Calculated properties

Calculations on C2/c Ta2O5(100) on P-3m1 CaMg2As2(0001) with r2SCAN+rVV10 with HSE06 band edges yield a valence offset (film less substrate) of -3.91 eV and a conduction offset (film less substrate) of -1.06 eV.
Calculations on the cubic Al(111)/orthorhombic PdF$_4$(100) interface with r2SCAN+rVV10 yield a shortest distance across of 1.70 Å and an interface dipole of -6.44 eV.
Calculations on B in place of Ge or Si at the interface of Si0.5Ge0.5 on Si(001) (1.69×10¹⁴ per cm²) with DFT-HSE06 (remark: the alloy is an ordered stand-in) yield an energy relative to the main interface site (in place of Si, in the interior of Si) of 0.19 eV, an energy relative to the main interface site (in place of Si, in the first atomic layer of Si0.5Ge0.5) of 0.00 eV, an energy relative to the main interface site (in place of Si, in the second atomic layer of Si0.5Ge0.5) of 0.01 eV and an energy relative to the main interface site (in place of Si, in the interior of Si0.5Ge0.5) of -0.07 eV.
With r2SCAN+rVV10, we obtain for the tetragonal RuO$_2$(100)/cubic CsPbCl$_3$(110) interface a shortest distance across of 2.25 Å and an interface dipole of 0.52 eV.
Calculations on the YSe/GaN(000-1) interface with DFT-r2SCAN yield an interface energy of 0.57 J/m².
Calculations on the HfO$_2$(110) (Pca2$_1$)/cubic Sc$_2$O$_3$(110) interface with r2SCAN+rVV10 yield a work of separation of 3.44 J/m², a shortest distance across of 1.94 Å and an interface dipole of 1.47 eV.
With r2SCAN+rVV10, we obtain for Ce(001) on LaScO$_3$(100) (remark: this method failed a lab check: a work of adhesion's change between two substrates) a work of separation of 1.63 J/m², a work of adhesion (at most twice the metal's surface energy) of 1.63 J/m² and a contact angle of 83 degrees.
Calculations on the Ru$_2$Si/Si(001) interface, with As segregation with r2SCAN with HSE06 band edges (remark: this method failed its lab check) yield an electron barrier of 0.47 eV and a hole barrier of 0.65 eV.
With r2SCAN+rVV10, we obtain for F-43m ZnS(110) on I-42d CuAlS2(110), fit 3 (remark: this method missed its lab check) a valence offset (film less substrate) of -1.05 eV and a conduction offset (film less substrate) of -0.59 eV.
Calculations on IrSi on Si(001) with DFT-r2SCAN yield an interface energy of 1.26 J/m².
Calculations on monolayer WS2 on Zn(10-10) with r2SCAN+rVV10 with HSE06 band edges (remark: this method failed a lab check: a barrier's change between two contacts, against spectra) yield an electron barrier of 0.688 eV and a hole barrier of 1.379 eV.
Calculations on Mo0.25W0.75Se2 on WS2 with HSE06 with r2SCAN's spin-orbit shift yield a computed lower sheet's gap of 2.044 eV and a computed upper sheet's gap of 1.741 eV.
With r2SCAN+rVV10 with HSE06 band edges, we obtain for cubic SiC$_2$N$_4$(100) with a tetragonal Sr$_2$Nb$_5$O$_9$(001) overlayer (remark: this method failed a lab check: a barrier's change between two metals on one substrate) an electron barrier of 1.59 eV and a hole barrier of 3.97 eV.
With r2SCAN+rVV10 with HSE06 band edges, we obtain for RuAl(110) on CaF2(111) (fluorite structure) an electron barrier of 3.71 eV.
Calculations on the cubic SrZrO$_3$(100)/cubic ZnGa$_2$O$_4$(100) interface with r2SCAN+rVV10 yield a work of separation of 2.06 J/m², a shortest distance across of 1.88 Å and an interface dipole of -2.17 eV.
With r2SCAN+rVV10 with HSE06 band edges, we obtain for rhombohedral SrCN$_2$(01-12) with an orthorhombic LaRh(010) overlayer (remark: this method failed a lab check: a barrier's change between two metals on one substrate) an electron barrier of 1.07 eV and a hole barrier of 3.34 eV.